Simulation summary

* LaY (P63/mmc), (10-10) surface, 9.6 Å film: PET-OMAD-S (machine-learned potential) surface energy per unit area 0.67 J/m²
* rhombohedral NaMoO2 (R-3m, #166), (11-20) surface plane, 4.2 Å film: GGA-PBE (remark: doubtful: it includes the strain energy of another functional's geometry) surface energy per unit area 1.13 J/m²
* rock-salt InP (Fm-3m, #225), (110) surface plane, 5.8 Å film: rev-vdW-DF2 (remark: doubtful: it includes the strain energy of another functional's geometry) surface energy per unit area 0.89 J/m² [experiment: InP (F-43m): surface energy 0.86 J/m² (single crystal, (110) face, indentation bend fracture)]
* hexagonal CaCuP (P63/mmc, #194), (11-20) surface plane, 6.1 Å film: PET-MAD-S 1.6 (machine-learned potential) surface energy per unit area 1.32 J/m²